With PBE+D3(BJ), we obtain for ordered WS1.5Se0.5 (P3m1) a calculated widest gap near the Fermi level of 0.661 eV and a calculated gap between filled and empty levels of 0.661 eV.
With r2SCAN, we obtain for a neutral N vacancy (next to 1 Al and 5 Sc) in Sc3Al2N5 (C2/m) (30-atom cell) a calculated widest gap near the Fermi level of 0.336 eV and a calculated gap between filled and empty levels of 0.000 eV.